{"formula": "scission of surface-bound MoO2(C2H5)Br into surface-bound MoO2Br and C2H5 on Mo(110)", "xc": "rev-vdW-DF2", "remark": "this method missed its lab check", "energy barrier for the surface reaction from the adsorbed initial state [eV]": 0.55}
{"formula": "*Ta(CH3)3(NH2)Cl2 + *H → *Ta(CH3)2(NH2)Cl2 + *CH4 step over N-terminated ε-phase TaN(10-11)", "xc": "RPBE//rev-vdW-DF2", "remark": "a bond is so stretched that an adsorbate may be little more than its pieces; a pose with a barely broken bond is lower; the barrier may be far too high, as the path may not begin at the reactant's lowest pose; the path may not begin at the reactant's pose", "activation energy relative to the separately adsorbed reactants [eV]": 1.39}
{"formula": "amorphous multicomponent oxide with In, Ga and Zn cations in a mole ratio of 1:3:6", "case": "O atom (neighbours Ga at 1.83 Å (which has 4 O), Zn at 1.96 Å (5 O), In at 2.07 Å (6 O); 2.33 Å from the defect) at an O vacancy (charge +1; the missing O was bonded to 2 Ga and 1 Zn; nearest metals Ga at 1.5 Å, Ga at 1.6 Å, Zn at 3.0 Å, Zn at 3.1 Å and Zn at 3.5 Å)", "xc": "LAK on r2SCAN geometries", "remark": "a learned potential made the glass; this form is never the stable one in HSE06", "local s spin magnetization inside the PAW sphere [electrons]": 0.006, "p-electron spin moment of the atom within its PAW sphere [electrons]": 0.056}
{"formula": "a-Ga2O3", "case": "Ga atom (bonded to 5 O; to 4 O without the defect; 2.41 Å from the defect) at interstitial H (charge +1; as a hydroxyl; nearest metals Ga at 2.4 Å, Ga at 2.5 Å, Ga at 2.8 Å, Ga at 3.3 Å and Ga at 3.3 Å)", "xc": "LAK on r2SCAN geometries", "remark": "such values missed their lab check; a learned potential made the glass; includes a lasting rearrangement of the glass; the sign means little, as η is near 1", "⁷¹Ga C_Q [MHz]": -20.2}
{"formula": "Si(100)-(2×1):Cl with one Cl on each dimer atom", "case": "etch step Cl2(g) → Cl (near the surface, with no covalent bond to it) + Cl (on a further Si), with none of the surface's bonds parted (the first reaction of Cl2 near the Si-Ge back bond of (*Ge)SiCl3; once the site has reacted with 2 Cl2; Ge in place of three of the site's Si neighbours), surface area of 1.18 nm² per cell", "xc": "RPBE//r2SCAN+rVV10", "remark": "r2SCAN+rVV10 missed its lab check on barriers; a higher saddle may lie on the way; another bond may react more easily; includes the strain of a crowded layer", "activation energy from the adsorbed state [eV]": 1.93, "ΔE_TS (relative to the separated reactants) [eV]": 2.04, "E_a,overall (largest rise from any state to a later one) [eV]": 2.04}
{"formula": "gas-phase reaction AlCl2(SMe) → AlCl2 + SMe", "xc": "a collision-limit estimate on ωB97M(2)//PBE0-D3(BJ)", "remark": "not checked against measurements", "upper-bound log10 k(p→∞) at 200 °C, with k in s⁻¹": -22.2, "upper-bound log10 k(p→∞) at 300 °C, with k in s⁻¹": -15.1, "upper-bound log10 k(p→∞) at 400 °C, with k in s⁻¹": -10.1}
{"formula": "hydroxylated monoclinic ZrO2(-111), with 4.5 bridging OH per nm²", "case": "reaction O-H* + HfI4 → O-HfI3* + HI, 1.33 nm² cell", "xc": "ωB97M-V//r2SCAN+rVV10", "remark": "r2SCAN+rVV10 missed its lab check on barriers; a lower path may exist; other bonds change too", "saddle-point energy relative to the isolated reactants [eV]": -2.39}
{"formula": "*SiHF → *SiH + *F on CoSi2(111) (Si-terminated)", "xc": "r2SCAN+rVV10//rev-vdW-DF2", "remark": "not checked against measurements", "ΔE_r (each adsorbed species calculated separately) [eV]": 0.01}
{"formula": "a-InGaZnO4", "case": "O atom (bonded to 1 Ga and 2 Zn; 3.42 Å from the defect) at interstitial H (charge -1; as H on metal; nearest metals Zn at 1.7 Å, Ga at 1.7 Å, Zn at 2.7 Å, Ga at 3.2 Å and Ga at 3.2 Å)", "xc": "LAK on r2SCAN geometries", "remark": "such values missed their lab check; a learned potential made the glass; usually not the lowest form at this charge", "¹⁷O quadrupole coupling C_Q (eQV_zz/h) [MHz]": 5.03}
{"formula": "atomic Cl adsorbed on Ge(111), with one Cl on each top Ge atom", "case": "adsorbate surface density 0.80 × 10¹⁸ m⁻²", "xc": "r2SCAN+rVV10", "remark": "a self-trapped state could be lower; the gap nearly closes, so it's sensitive to the cell and method; a bond of the surface opens", "non-local van der Waals contribution to the adsorption energy [eV]": -0.17, "adsorption ΔZPE [eV]": 0.04, "highest harmonic wavenumber of the adsorbate [cm-1]": 383}
{"formula": "O (interstitial) at the (111) Al3Sc // (0001) Ru coincidence interface", "case": "0.87 nm² of interface per solute atom, supercell with 3:13 surface cells, rotation angle 16.1°, in-plane strains in Ru of 2.7% and 2.7%", "xc": "GGA-PBEsol", "remark": "not checked against measurements; an idealized interface, with no sites tried inside the Ru", "energy of the solute at its most stable segregation site minus that at an interstitial site in bulk Al3Sc [eV]": -0.53}
{"formula": "hexagonal La2O3", "sg": "P-3m1", "case": "vacancy of La next to a vacancy of O, charge -2, spin 1/2, on the O site with 4 La at a mean 2.39 Å, about Cs symmetry, nucleus: La with 7 O at 2.36 to 2.75 Å, 5.51 Å from the atom with the most spin", "xc": "PBEsol on HSE06 geometries", "Voronoi atomic spin population ρ [electrons]": 0.003}
{"formula": "wurtzite-type Zn0.67Mg0.33O substituted with sodium on 4.17% of the cation sites and compensating oxygen vacancies on 2.08% of the oxygen sites", "case": "no applied stress, one quasirandom Zn30Mg16Na2O47 supercell, lowest-energy route found for polarity inversion of 48 f.u., path unconstrained", "xc": "HSE06 on r2SCAN+rVV10 geometries", "calculated energy band gap (at the transition state) [eV]": 3.10}
{"formula": "gaseous V(O)H3⁻", "case": "doublet, anion of: trihydridooxovanadium", "xc": "ωB97X-D3(BJ)", "ZPE correction [eV]": 0.513, "lowest harmonic vibrational wavenumber [cm-1]": 215, "max. harmonic vib. freq. [cm-1]": 1674}
{"formula": "Bi_3 cluster on the clean AlN(10-10) surface", "case": "no chemical reaction with the support", "xc": "GGA-PBEsol", "remark": "the same calculation in r2SCAN+rVV10 missed its lab check", "energy of the heaped or upright form less the flat-lying form [eV]": 1.42}
{"formula": "Al-N bond-breaking step in wet etching by aqueous HF2⁻ (with AlN in alkali modeled as the [Al(OH)3-NH2]⁻ cluster)", "case": "with 3 extra explicit water molecules and 1 M etchant, route where the new group first attaches to the metal", "xc": "PBE0-D3(BJ)/SMD//B3LYP-D4", "remark": "this method missed its lab check; the change with temperature is unreliable; continuum solvation is poor at so high a charge; the metal has fewer neighbors than in many solids, so may react far more easily than its film; the metal may hold too few waters; ωB97M-V's barriers on metals are below measured ones", "log10 of the reaction rate per bond in 1/s from the Eyring equation at 80 °C with 1 M etchant": 10.0}
{"formula": "Pca2_1 HfO2 (110) slab in vacuum (6 cation layers)", "case": "bulk P ∥ c, clean slab", "xc": "HSE06 on r2SCAN+rVV10 geometries", "remark": "not checked against measurements; the k-mesh can miss a band edge", "electron affinity measured from the bulk E_C to the mean of the two surface vacuum levels [eV]": 0.76}
{"formula": "gas-phase reaction AlMe2(NiPr2) → AlMe2 + NiPr2", "xc": "PBE0-D3(BJ)", "interatomic distance from aluminum to the nitrogen atom of the leaving ligand in the reactant [angstrom]": 1.788, "cumulative Wiberg-Mayer bond order of the leaving ligand to the remaining fragment": 0.94, "relaxed force constant of the breaking bond [N/m]": 357, "net Bader charge on the leaving group in the reactant [e]": -0.80, "electronic bond dissociation energy without fragment relaxation [kJ mol⁻¹]": 397}
{"formula": "gas-phase reaction Co(CO)2(NO)(NMe3) → Co(CO)2(NO) + NMe3", "xc": "r2SCAN-D4//PBE0-D3(BJ)", "remark": "this method missed its lab check; the program warned about an electronic state", "bond-breaking enthalpy at 298 K [kJ mol⁻¹]": 125.5}
{"formula": "wurtzite AlN with 16.7% Ca and 16.7% Hf on the cation sublattice", "case": "(0001) film, ε_xx = ε_yy = -1%, single SQS cell (Al32Ca8Hf8N48), single ferroelectric domain", "xc": "r2SCAN+rVV10", "remark": "not checked against measurements", "second-order elastic constant C11 [GPa]": 280, "second-order elastic constant C12 [GPa]": 138, "second-order elastic constant C13 [GPa]": 120, "second-order elastic constant C33 [GPa]": 244, "second-order elastic constant C44 [GPa]": 76}
{"formula": "gas-phase ion-pair dissociation e⁻ + SeOF → SeO⁺ + F⁻ + e⁻", "xc": "PBE0-D3(BJ)//ωB97X-D3(BJ)", "remark": "not checked against measurements", "thermodynamic threshold energy at 0 K [eV]": 10.28}
{"formula": "gas-phase abstraction Ir(MeCp)(cod) + H → Ir(cyclo[C(CH2)CHCHCHCH])(cod) + H2", "case": "cod: 1,5-cyclooctadiene", "xc": "ωB97X-D3(BJ)", "C–H interatomic distance for the bond that reacts in the first reactant [angstrom]": 1.10, "Mayer bond order of the first reactant's reacting carbon–hydrogen bond": 0.96, "Hirshfeld charge of Ir in the first reactant [e]": 0.19, "Hirshfeld charge q(C) at the first reactant's reaction site [e]": -0.11}
{"formula": "Si2W", "sg": "#139", "case": "Pt diffusion by exchange with a vacancy, on the Si sublattice, in a pair with one Si vacancy", "xc": "r²SCAN", "remark": "not checked against measurements; may not be converged with the cell's size", "solute–vacancy binding energy (positive = attractive) [eV]": -0.08}
{"formula": "SrSnO3 perovskite", "case": "Pnma phase, (001) film biaxially strained by +1%", "xc": "r2SCAN+rVV10", "remark": "not checked against measurements", "fraction of O character at the top of the valence band": 0.95, "fraction of O character at the bottom of the conduction band": 0.50, "fraction of Sn character at the bottom of the conduction band": 0.46}